AuCuIn₄Sc₆ [I4/mmm, no. 139] by SG4 → theoretical energy band gap 0.00 eV
AgSe₃SrY [C2/m, no. 12] by DFT (PBEsol) (remark: doubtful) → orientationally averaged electronic relative permittivity εr,∞ 8.243, orientationally averaged refractive index in the long-wavelength limit 2.871
S₅TeZr₃ [P3m1, no. 156], pressure: 6 GPa by r2SCAN+D3(BJ) (remark: without LO-TO splitting) → ω_max(Γ) 371 cm-1
AsBa₃H₃P₂Zn₃ [R3, no. 146] by r2SCAN+D3(BJ) (remark: doubtful: it includes the strain energy of another functional's geometry) → formation energy from the elements -0.87 eV/atom
In3GaSeS3 [Pm] by r2SCAN meta-GGA → direction-averaged hole mass mh (harmonic mean) 0.773 m_e
BiIn [P4/nmm, no. 129] by HISS (remark: doubtful) → average Fermi velocity 7.128 10⁵ m/s
ScCd3AlO6 [R3m], on the lattice of ScZn3AlO6 by evGW0@PBEsol → theoretical energy band gap 2.49 eV
K2TlCl3 [Immm], +1.5% biaxial strain in the (100) plane, other dimensions held by r2SCAN meta-GGA → E_strained − E_unstrained 1.988 meV atom⁻¹, average in-plane stress (σxx + σyy)/2 (tensile > 0) 0.642 GPa